Calculated properties

PBEsol predicts that ordered Ta1.5Nb0.5Se1.5S1.5 (Pm, No. 6) has a density of states within about 0.4 eV of the Fermi level of 0.407 states/eV per atom, a shear modulus (Hill average) of 54.39 GPa, a Young's modulus (Hill average) of 137.3 GPa, a highest zone-centre vibration of the computed cell of 403.0 cm⁻¹, an energy of mixing from Nb4Se3S3 and Ta4Se3S3 in the Pm structure of -3.280 meV/atom and a Poisson's ratio (Hill average) of 0.262.
HISS+SOC predicts that the (100) surface of BaZnO2 (Pnma) (9.0 Å film) has an electron affinity of 1.45 eV.
PBEsol predicts that neutral Cd_{Zn} in ordered Mg0.25Cd0.25Zn0.5O (Cmmm, No. 65) (supercell of 32 atoms) has a computed widest gap near the Fermi level of 0.836 eV and a computed gap between filled and empty levels of 0.836 eV.
PBEsol predicts that Ag_{Au} in Mg2YAu2 (I4/mmm, No. 139) (on 1 of 10 sublattice sites) has a substitution energy of 1.00 eV.
PBEsol gives Te_{Se} in CsCo2Se2 (I4/mmm, No. 139) (on 1 of 10 sublattice sites) a density of states within about 0.4 eV of the Fermi level of 0.855 states/eV per atom, a spin polarisation near the Fermi level of 22.36 %, a net spin moment of the cell of 8.665 μB and a largest spin moment on one atom of 0.793 μB.
r2SCAN0 predicts that Sn5Ge8C (Cm) has a computed gap between filled and empty levels of 0.092 eV.
HSEsol gives neutral Vac_{Pu} (next to 6 S) in ordered PuSe0.25S0.75 (Pm-3m, No. 221) (supercell of 32 atoms) a net spin moment of the cell of 79.93 μB and a largest spin moment on one atom of 4.874 μB.
r2SCAN gives ScTaAu8 (P4/m, No. 83) a transverse speed of sound in a polycrystal of 1.584 km/s and an elastic Debye temperature of 205.1 K.
r2SCAN predicts that C_{N} (site 1 of 6) in ordered In0.625Al0.375N (Pm, No. 6) (on 1 of 16 sublattice sites) has a substitution energy of 3.58 eV.
TM gives the (100) surface of BaAgCuSb2 (P4/nmm, No. 129) (9.4 Å thick film) a density of states within about 0.2 eV of the Fermi level of 0.440 states/eV per atom.
HSE06 gives Nb substituting for Zr (next to 6 S) in a sheet of Hf3Zr2S8Te2 (1 in 4) a work function of 5.13 eV.
BEEF-vdW gives V5GaAl2 (I4/mmm) a computed band gap of 0.00 eV.